Calculations on Gd_Li in ferroelectric LiTaO3 with DD-RSH-CAM (remark: 4f levels left out) yield a (+2/+1) CTL below the CBM of 0.33 eV. With rev-vdW-DF2, we obtain for the elementary step CH3CH2OH* → CH3CHOH* + H* on PF3-covered Mo(110) with 3.6 preadsorbed PF3 per nm² (surface cell area 1.12 nm²) (remark: not checked against measurements) a ΔE of reaction with adsorbates at infinite separation of -0.35 eV. Calculations on an O atom (bonded to 2 O) of intact adsorbed O3 on fluorinated monoclinic HfO2(-111), with 18.3 F per nm² (coverage 0.76 per nm²) with r²SCAN ΔSCF on r²SCAN+rVV10 geometries (remark: not checked against measurements; the surface is metastable, as it has a lower form; functionals disagree widely) yield an initial-state part of the O 1s shift (relative to O bonded to 2 O in gaseous O3) of 1.53 eV. With LAK on r²SCAN geometries, we obtain for an O atom (bonded to 1 Ga and 2 Zn; 2.84 Å from the defect) at interstitial H (charge +1; as a hydroxyl; nearest metals Zn at 2.3 Å, Ga at 2.3 Å, Zn at 2.4 Å, Ga at 2.6 Å and Ga at 2.6 Å) in a-GaZnO (Ga:Zn = 1:1) (remark: such values missed their lab check; a learned potential made the glass) a ¹⁷O quadrupole coupling constant (C_Q) of 3.96 MHz. With HSE06 (relaxed in HSE06), we obtain for a substitutional fluorine impurity (F_O) in low-density (5.53 g cm⁻³) amorphous InGaZnO4 (O site originally coordinated by Ga (1.86 Å), Zn (1.96 Å) and In (2.11 Å)) (remark: a learned potential made the glass; not checked against measurements; one site in one model) a Fermi level, counted upwards from the conduction band minimum, at which the ion takes two electrons and parts into a neutral O vacancy and a distant ion (charge +1) of 0.34 eV. Calculations on Y_Zr-Ta_Hf in ordered Hf0.5Zr0.5O2 (Pc) (polar orthorhombic phase, Hf and Zr in alternate (001) planes, charge -1, spin 1/2, about C1 symmetry, nucleus: O with 1 Ta at 2.04 Å, 1 Zr at 2.14 Å and 1 Hf at 2.16 Å, 2.04 Å from the atom with the most spin) with r²SCAN on HSE06 geometries yield an eQV_zz/h at the ¹⁷O nucleus of 2.38 MHz and a ∫(ρ↑ − ρ↓) dV over the atom's Voronoi cell of 0.038 electrons. With B3LYP-D4/C-PCM, we obtain for OH⁻-mediated Si–N bond breaking in the Si(OH)3-NHSiH3 cluster model of silicon nitride in water (microsolvated by 2 extra waters, 1 mol/L etchant, associative route) (remark: this method missed its lab check; ωB97M-V's Si-N barriers are far below those from measured etch rates) a Gibbs energy change at 25 °C on going from the structure at the foot of the ωB97M-V barrier to the one at its top of 73.2 kJ mol⁻¹. With HISS, we obtain for As on Si's site next to C on O's site in α-quartz SiO2 (P3221) (net spin 0 μB at charge +1 and 1 μB at charge 0) (remark: it has rearranged away from the named sites; the same atoms are lower as another defect; such barriers missed their lab check, and real ones can be far lower) a Marcus activation energy for electron capture by the defect in charge state +1 of 2.50 eV, a classical hole capture barrier at charge 0 from the configuration coordinate diagram of 0.86 eV and a ΔE_b for h⁺ capture (Marcus), initial charge state 0 of 0.72 eV.